{"compound": "amorphous SiO2 with 4.1 OH/nm²", "system": "reaction O-[C6H15Si]* + Ru(EtCp)2 → O-Ru(EtCp)* + [C6H15Si]EtCp (Ru(EtCp)2 = bis(ethylcyclopentadienyl)ruthenium) at a full inhibitor layer of butyl(dimethylamino)dimethylsilane (bound by SiMe2(nBu)(NMe2) + H* → SiC6H15* + C2H7N; 2.1 per nm²), 10 Pa gas pressure, 1.45 nm² cell", "method": "transition-state theory on rev-vdW-DF2//r2SCAN+rVV10", "remark": "not checked against measurements; from a constrained structure, not a true saddle; one patch of a glass that a learned potential made; the slab has a lower form; with estimated vibrations", "common logarithm of the forward reaction rate coefficient (per second, from the adsorbed state) at 250 °C": -30.3}
{"compound": "bare Ru(0001)", "system": "reaction Ru(dmbd)(CO)3 → Ru(dmbd)(CO)2* + CO* (Ru(dmbd)(CO)3 = tricarbonyl(2,3-dimethylbutadiene)ruthenium) at a full inhibitor layer of aniline (bound by aniline → C6H6N* + ½ H2; 1.9 per nm²), 1.57 nm² cell, gas at 10 Pa", "method": "transition-state theory on rev-vdW-DF2//r2SCAN+rVV10", "remark": "not checked against measurements; from a constrained structure, not a true saddle; the rate leaves out the wait in a deeper state, so may be far too fast; the top may be a constrained point on the way into the layer; with estimated vibrations", "common logarithm of the forward reaction rate coefficient (per second, from the adsorbed state) at 250 °C": 7.3}